Simulation summary

| compound | space group | system | functional | surface energy γ [J m-2] |
|---|---|---|---|---|
| CaTiAu2Sn2 | I-42d | (001) surface | DFT (r2SCAN) | 1.18 |